Simulation summary

Task: estimate the PBEsol result for Fe3Ni2(001) (Immm, No. 71) (d_slab = 13.1 Å).
Answer: mean nearest-neighbor separation 2.409 Å, film thickness (nucleus to nucleus) 11.73 Å and shortest interatomic distance d_min 2.377 Å